OsAl (Pm-3m), Zr migration by the vacancy mechanism, on Al's site, paired with a vacancy of Al by RPBE on r2SCAN geometries (remark: not checked against measurements; in the lowest pair an atom of Os has filled the Al vacancy and left its own site empty) => E_b(solute–vacancy), with E_b > 0 for attraction 0.24 eV
4H-carborundum, titanium–chlorine defect pair (Ti_Si–Cl_C), 4H polytype, charge 0, spin 1/2, on the quasi-cubic site of C and the quasi-cubic site of Si, about Cs symmetry, nucleus: Si with 4 C at 1.84 to 1.94 Å, 2.7 Å from the atom with the most spin, mean of 2 alike by PBEsol on HSE06 geometries (remark: the ground state is unsure; the isotropic part lacks core polarization) => isotropic ²⁹Si hyperfine parameter A_iso -32.3 MHz, A_dip(²⁹Si) (A∥ = A_iso + 2A_dip) -0.75 MHz